Simulation summary

## Co2NiPd (space group P4/nmm)
r²SCAN results
mean atomic volume: 12 Å^3/atom

## ZnAl$_2$O$_4$ spinel
HSE results
lattice constant a: 8.089 Å
density ρ: 4.602 g/cm^3
mean nearest-neighbour distance: 1.918 Å
minimum first-shell coordination distance d$_{min}$ of O: 1.913 Å
maximum first-shell bond length around oxygen: 1.953 Å
measured: a = 8.086 Å (spinel, X-ray diffraction), density = 4.58 g/cm³ (293 K)

## BiSbO$_2$Se (space group Cmmm), -2.25% (001) biaxial strain
r²SCAN results
mean atomic volume: 17 Å^3/atom

## HfNiSi$_3$ (space group P2/m)
GGA-PBEsol results
electronic DOS in a window of about ±0.2 eV centered on the Fermi energy: 0.185 states/eV per atom
isotropic shear modulus μ (Hill approximation): 93.39 GPa
polycrystalline Young's modulus (Hill): 235.0 GPa
Poisson's ratio (Voigt–Reuss–Hill average): 0.258
longitudinal wave velocity of the polycrystalline aggregate: 6.251 km s⁻¹
polycrystalline shear wave velocity: 3.568 km s⁻¹